Simulation summary

## C1 Ce2 Sc2 Si2 [I4/mmm, #139]
r²SCAN results
maximum ρλ over the transport axes: 130 ×10⁻¹⁶ Ω m²
transport spin polarisation: 15 %

## Ga1 Ru3 Y4 [P4/mmm, #123]
r²SCAN results
maximum ρλ over the transport axes: 12.8 ×10⁻¹⁶ Ω m²

## Co1 Fe4 [R-3m, #166]
r²SCAN results
optical reflectivity R at 450 nm: 50 %
optical reflectivity R at 550 nm: 54 %
optical reflectivity R at 633 nm: 56 %
optical reflectivity R at 650 nm: 57 %

## Ga7 Ni16 Zr6 [Fm-3m, #225]
r²SCAN results
4p-projected electron count per Ga site in the occupied bands: 2.7
normalized first moment of the occupied Ga 4p projected density of states about E_F: -3.59 eV

## Ag1 Sb1 Se4 Sn2 [P2/m, #10]
r2SCAN+rVV10 results
imaginary part of the interband dielectric function at 0.5 eV: 25
imaginary part of the interband dielectric function at 0.75 eV: 37
imaginary part of the interband dielectric function at 1 eV: 43
imaginary part of the interband dielectric function at 1.25 eV: 43
imaginary part of the interband dielectric function at 1.5 eV: 43
imaginary part of the interband dielectric function at 2 eV: 26

## CsLuNb6Cl18 [P-31c]
HSE results
computed minimum direct energy gap: 1.46 eV
computed E_g^SOC: 1.45 eV

## Au4 La3 Sr1 [P4/mmm, #123]
r²SCAN results
shear modulus: 21.6 GPa
Young's modulus: 58.4 GPa
Poisson's ratio ν: 0.35
density ρ: 9.94 g cm⁻³
bulk modulus −V(∂P/∂V): 65.1 GPa
universal anisotropy index A^U: 0.02

## Ba3 Fe2 O9 W1 [P63mc, #186]
HSE results
largest magnitude of the magnetisation integrated over one Fe-centred atomic sphere: 3.92 Bohr magnetons

## Cu1 La2 Ni3 P4 [P-4m2, #115]
r²SCAN results
intraband plasma frequency: 3.27 eV
Fermi-surface rms average of v_F: 4.57 ×10⁵ m/s
ρλ: 22.3 ×10⁻¹⁶ Ω m²
min. plasma freq.: 2.55 eV
maximum plasma energy ħω_p: 3.58 eV
resistivity scaling figure of merit ρλ for the best axis: 18.4 ×10⁻¹⁶ Ω m²

## Ca1 La1 Zn2 [Fm-3m, #225]
r²SCAN results
elastic tensor component C11: 72.0 GPa
elastic tensor component C12: 31.2 GPa
elastic tensor component C44: 32.4 GPa

## Fe2 Lu1 O4 [Pm, #6]
r2SCAN+U results
elastic tensor component C44: 100 GPa
elastic tensor component C55: 80.5 GPa
elastic tensor component C66: 66.7 GPa
elastic tensor component C15: -4.8 GPa
elastic tensor component C25: 1.7 GPa
elastic tensor component C35: -3.8 GPa

## C12H8ClN3OS [P-1, #2]
r2SCAN+rVV10 results
computed minimum direct energy gap: 2.98 eV

## Rb2KNi2F7 [I4/mmm]
r2SCAN+U results
effective hole mass parallel to the ab plane: 27 m_e

## Ba3 S1 Se2 [C2/c, #15]
r2SCAN+rVV10 results
shear modulus: 24.5 GPa
Young's modulus: 61.5 GPa
Poisson's ratio ν: 0.26
density ρ: 4.77 g cm⁻³
bulk modulus −V(∂P/∂V): 42.4 GPa
universal anisotropy index A^U: 1.1

## P1 S5 Y7 [C2/m, #12]
r²SCAN results
V/N: 22.2 Å³ per atom

## Ba3 Sc1 Se8 Y3 [R-3m, #166]
r2SCAN+rVV10 results
maximum ρλ over the transport axes: 34.3 ×10⁻¹⁶ Ω m²

## Mn5 Te8 [C2/m, #12]
r2SCAN+rVV10 results
density of states at the Fermi level with spin-orbit coupling: 0.38 per eV per atom

## Ag1 Cl6 Rb3 Tl2 [C2/m, #12]
r2SCAN+rVV10 results
E above hull: 53 meV/atom
atomisation energy per atom: 3.13 eV atom⁻¹
density ρ: 4.39 g cm⁻³
ΔH_f (incl. SOC): -1.579 eV atom⁻¹

## Al1 Au2 La1 [R-3m, #166]
r²SCAN results
electric field gradient (EFG) V_zz at lanthanum nuclei: -5.77 ×10²¹ V/m²
lanthanum electric field gradient (EFG) asymmetry parameter: 0.00
La quadrupolar coupling constant C_Q (absolute value): 28.7 MHz
maximum lanthanum nuclear quadrupole resonance (NQR) frequency: 6.16 MHz
electric field gradient (EFG) V_zz at aluminum nuclei: 1.54 ×10²¹ V/m²
aluminum electric field gradient (EFG) asymmetry parameter: 0.00

## La2 Si1 Zn1 [Imm2, #44]
r²SCAN results
shortest Zn–Si distance: 2.52 Å
shortest La–Si distance: 3.17 Å
shortest La–Zn distance: 3.18 Å

## Ag2Ga10Sn [Fmmm]
r²SCAN results
density of states at the Fermi level: 0.34 per eV per atom

## Hg1 K2 Se4 Sn1 [I-42m, #121]
r2SCAN+rVV10 results
mean Bader atomic volume of potassium: 20.4 Å3
mean Bader atomic volume of mercury: 25.0 Å3
mean Bader atomic volume of tin: 19.9 Å3
mean Bader atomic volume of selenium: 34.6 Å3

## KCoHfS3 [P21/m]
HSE results
computed minimum direct energy gap: 1.34 eV
computed E_g^SOC: 1.23 eV

## As1 Cs2 Mg2 Sb1 [P4mm, #99]
r2SCAN + SOC results
VB spin splitting: 0.00 meV
conduction-band spin splitting: 0.00 meV

## Au1 Ba1 Bi1 Pt1 Sb1 [P21/m, #11], antimony-121 Mössbauer spectra
r2SCAN+rVV10 results
Sb isomer shift relative to InSb: 0.40 mm/s
antimony nuclear quadrupole coupling e²Qq: 1.38 mm/s
electric field gradient (EFG) V_zz at antimony nuclei: -3.15 ×10²¹ V/m²
antimony electric field gradient (EFG) asymmetry parameter: 0.02

## Ba2 La1 O6 Ta1 [C2/m, #12]
r²SCAN results
⟨q_Bader⟩(Ba): 1.58 e
⟨q_Bader⟩(La): 2.10 e
⟨q_Bader⟩(Ta): 3.00 e
⟨q_Bader⟩(O): -1.38 e

## C16H10ClCuN5O [P-1]
r2SCAN+rVV10 results
mean Bader atomic volume of copper: 11.4 Å3
mean Bader atomic volume of carbon: 9.8 Å3
mean Bader atomic volume of oxygen: 14.5 Å3
mean Bader atomic volume of nitrogen: 14.0 Å3
mean Bader atomic volume of hydrogen: 6.2 Å3
mean Bader atomic volume of chlorine: 30.1 Å3

## Sc2TiNi9 [P4/mmm]
r²SCAN results
net magnetic moment μ: 0.09 μB per atom

## Au4 Ba2 Ge1 Zn3 [P-4m2, #115]
r²SCAN results
shortest Au–Zn distance: 2.64 Å
shortest Au–Ge distance: 2.66 Å
shortest Ba–Au distance: 3.47 Å

## PbCPH6Br3 [Pm, #6]
r2SCAN+rVV10 results
DOS effective mass m_d* of the conduction band: 0.48 m_e
effective density of states in the conduction band at 300 K: 8.5e+18 per cm³
ΔE to next CB: 0.03 eV
m_h*: 0.24 m_e
density-of-states mass m_d* for holes: 0.23 m_e
valence-band effective DOS at 300 K: 2.8e+18 per cm³

## Ce5 N4 O1 [Immm, #71]
r²SCAN results
net magnetic moment μ: 0.00 μB per atom

## Ce1 Na1 O5 P1 [C2/c, #15]
r2SCAN + SOC results
VB spin splitting: 0.00 meV
linear spin-splitting coefficient for holes: 0.00 eV Å
conduction-band spin splitting: 0.00 meV
coefficient α of the linear-in-k spin splitting in the conduction band: 0.00 eV Å